First-principles data

We ran r²SCAN on an H-occupied O vacancy in amorphous In-Hf oxide with In:Hf = 5:1 (remark: a learned potential made the glass; not checked against measurements; leaves out levels buried in the valence band; some of its traps are shallow in r2SCAN, and may ionise in a larger cell) and found that its standard deviation across sites of the occupied Kohn–Sham defect state energy, in the -1 charge state is 0.34 eV. When the V_O+H defect, one H occupying the O vacancy, in amorphous In₂O₃ (cells of 150 atoms) is calculated with HSE (remark: a learned potential made the glass; not checked against measurements; leaves out levels buried in the valence band; some of its traps are shallow in r2SCAN, and may ionise in a larger cell), the standard deviation across sites of the occupied Kohn–Sham defect state energy, in the -1 charge state is 0.25 eV.